Simulation summary

Calculations on AlO6ScY2 (space group R3, No. 146) with B3LYP yield a calculated energy gap of 6.71 eV.
Calculations on a N dopant on an O site (N_O) (10-fold site) in ordered Hf0.5Zr0.5O2 (space group P-4m2, No. 115) (dopant: N, 12.5%) with LDA yield a net μ_spin per cell of 1 μ_B and a maximum local spin moment of 0.486 μ_B.
With GGA-PBEsol, we obtain for a Co dopant on a Ni site (Co_Ni) in hexagonal nickel monotelluride (biaxial ε_∥ = +0.5% on (0001), doping level 1/16) an a-axis lattice constant of 3.993 Å, a c of 5.153 Å, an average distance from the impurity site to the 8 nearest atoms of 2.606 Å and a change in cell volume per atom of -0.156 %.
With MACE-MPA-0 (machine-learned potential), we obtain for CaO6Pb2W (space group I4/m, No. 87) an ω_max(Γ) of the simulation cell of 779.8 cm⁻¹.
With r²SCAN, we obtain for the Sn2V (010) surface (space group Fddd, No. 70) (t_film = 7.1 Å) a surface energy of 1.11 J/m2.
With GGA-PBEsol, we obtain for the BiPd (10-10) surface (space group P6_3/mmc, No. 194) (t_film = 11.1 Å) an average distance from each atom to its closest neighbor of 2.789 Å, an extent of the slab's atomic coordinates along the surface normal of 9.490 Å and a closest atom–atom distance of 2.777 Å.
With HSE06, we obtain for a nanosheet of MoSTe (space group R3m, No. 160) (2 layers thick) a calculated energy gap of 0.25 eV.
Calculations on MgO6Si2Zn (space group R3, No. 146) with GGA-PBE yield a transverse sound velocity v_t of the polycrystalline aggregate of 4.651 km s⁻¹ and a Debye temperature derived from elastic moduli of 736.5 K.
With GGA-PBEsol, we obtain for Al4Ni2TaTi (space group Pmm2, No. 25) an a-axis lattice constant of 2.881 Å, a lattice constant b of 4.363 Å, a c of 9.067 Å, a crystallographic density D_x of 6.616 g/cc, an average distance from each atom to its closest neighbor of 2.546 Å and an average distance from Ta to its 14 nearest neighbors of 2.805 Å.
With GGA-PBEsol, we obtain for a S dopant on a N site (S_N) (next to 2 Ge and 1 Si) in GeN2OSi (space group P2_1, No. 4) (dopant: S, 12.5%) a net μ_spin per cell of 1 μ_B and a maximum local spin moment of 0.150 μ_B.
Calculations on Cr substituting for Mn in MnAu (space group Pm-3m) (1 in 16) with GGA-PBEsol (remark: not the ground state; doubtful) yield an electronic density of states near the Fermi level (within about 0.4 eV) of 0.760 states/eV per atom and a net μ_spin per cell of 61.5 μ_B.
With r²SCAN, we obtain for a neutral C-on-N antisite defect (C_N) in CNTaTi (space group P4/mmm, No. 123) (pure-element reservoirs, 32-atom supercell) an energy of formation of 0.86 eV.
Calculations on a neutral Ge-on-Si antisite defect (Ge_Si) (site 1 of 2) in ordered Ge0.5Si2.5N4 (space group I-4, No. 82) (supercell size: 28 atoms) with PBE0@PBE yield a calculated max. energy gap near E_F of 5.894 eV and a calculated highest occupied to lowest unoccupied eigenvalue gap of 5.894 eV.
With GGA-PBE, we obtain for a (001)-oriented slab of CuNi3Pt2 (film thickness ca. 12 Å, Miller indices {101} in the underlying tetragonal lattice, Co substitution at the outermost Ni positions) an electron work function of 5.17 eV.
Calculations on ZnSiN2 (space group R3m) with GGA-PBE yield a directional harmonic mean hole mass ⟨1/m_h*⟩⁻¹ of 0.525 m_0, a Hill shear modulus of 90.24 GPa, a Hill-averaged Young's modulus of 229.6 GPa, a C11 of 313.3 GPa and a C12 of 109.8 GPa.
With LDA, we obtain for the C2TiW (10-10) surface (space group R-3m, No. 166) (t_film = 4.4 Å) an electron work function of 4.76 eV.
Calculations on the ordered PtGe0.5Si0.5 (100) surface (space group Pmma, No. 51) (t_film = 7.5 Å) with r²SCAN yield an electron work function of 5.01 eV.
Calculations on a neutral missing Ag atom (v_Ag) (site 1 of 2) in Ag4CdO4Sr (space group C2, No. 5) (pure-element reservoirs, 30-atom supercell) with r²SCAN (remark: doubtful: it includes the strain energy of another functional's geometry) yield an energy of formation of 1.49 eV.
With rev-vdW-DF2, we obtain for a nanosheet of α-tin(II) oxide (2 layers thick) an energy of cleavage of 0.42 J/m2.
Calculations on a neutral Ru-on-La antisite in LaRu3C2 (space group P6/mmm) (36-atom cell, from the pure elements) with MACE-MPA-0 (machine-learned potential) yield an energy of formation of 2.42 eV.
With vdW-DF-cx, we obtain for the HfGa2-type Al2Ti (001) surface (t_film = 6.1 Å) (remark: doubtful: it includes the strain energy of another functional's geometry) a surface energy of 1.96 J/m2.
With LDA, we obtain for the Si2Sn (110) surface (space group I4_1/amd, No. 141) (t_film = 3.5 Å) an average distance from each atom to its closest neighbor of 2.419 Å, an extent of the slab's atomic coordinates along the surface normal of 1.967 Å and a closest atom–atom distance of 2.330 Å.
With vdW-DF-C09, we obtain for a neutral As interstitial (As_i) in indium monoarsenide (supercell of 32 atoms, under arsenic-rich conditions) (remark: doubtful: it includes the strain energy of another functional's geometry) an energy of formation of 2.84 eV.
With PET-OMat-S (machine-learned potential), we obtain for AlCo2Cu2 (space group I4/mmm, No. 139) (remark: without LO-TO splitting) a highest optical phonon frequency at Γ of 319 cm⁻¹.
Calculations on the FeSi-type osmium monosilicide (001) surface (t_film = 7.1 Å) with revPBE (remark: doubtful: it includes the strain energy of another functional's geometry) yield a surface energy of 2.52 J/m2.
Calculations on a P dopant on a S site (P_S) (next to 1 Ta and 2 W) in a sheet of MoS6TaW (1/30 substitution) with r²SCAN yield an electronic density of states near the Fermi level (within about 0.4 eV) of 0.300 states/eV per atom.
Calculations on Al3As2O12P (space group C2, No. 5) with MACE-MPA-0 (machine-learned potential) yield a bulk modulus B of 27 GPa.
Calculations on a Br dopant on a S site (Br_S) in O3-type sodium thiochromite (space group R-3m, No. 166) (1/14 substitution) with r²SCAN yield a net μ_spin per cell of 22 μ_B and a maximum local spin moment of 2.998 μ_B.
Calculations on the (11-20) surface of ilmenite-type ZnTiO3 (space group R-3) (5.1 Å film) with GGA-PBEsol yield an average distance from each atom to its closest neighbor of 1.881 Å, an extent of the slab's atomic coordinates along the surface normal of 4.207 Å and a closest atom–atom distance of 1.790 Å.
With LDA, we obtain for In3P2As (space group Imm2) a cell volume per atom of 25.7 Å3/atom.
With LDA, we obtain for a nanosheet of AuI4Tl (space group P2_1/c, No. 14) (number of layers: 1) an electron affinity of 5.47 eV.
Calculations on S8Sn3Zr (space group C2/m, No. 12) with SevenNet-l3i5+D3(BJ) (machine-learned potential) yield an E_f of -0.80 eV atom⁻¹.